Computed values

crystal  system  theory  remark  result
clean C54-TiSi$_2$(001) with adsorbed F$_2$  coverage 0.64 per nm², reacted: split into 2 × F (on Ti), 1 F-F bond opened  RPBE  the thin slab distorts; the surface is metastable, as it has a lower form  shortest F(adsorbate)-Ti(surface) bond length 1.82 Å
HF on the clean TiN(111) surface, Ti-terminated  undissociated, 1.08 molecules/nm²  r2SCAN+rVV10  the slab's magnetism is unchecked; the slab's magnetism is probably much exaggerated; at best metastable, as a reacted form is lower in r2SCAN+rVV10  shortest F(adsorbate)-Ti(surface) bond length 2.19 Å; largest Δd(F-H) on adsorption 0.085 Å